First-principles data

## ZnTe (F-43m), +2% biaxial strain in the (001) plane, other dimensions held
HSE06@PBE results
computed band gap: 1.66 eV
measured: unstrained ZnTe (sphalerite, F-43m): band gap = 2.25 eV (at Γ)

## AgCu2Sn (R-3m), at 4.5 GPa
LAK results
computed band gap: 0.00 eV

## Sc$_2$PbSnO$_6$ (Pmm2)
GGA-PBEsol results
computed band gap: 0.94 eV

## wurtzite indium antimonide, +2.4% [1$\bar{1}$00] uniaxial strain
mBJ results
computed band gap: 0.00 eV
measured: unstrained InSb (zincblende, F-43m): band gap = 0.18 eV (298 K)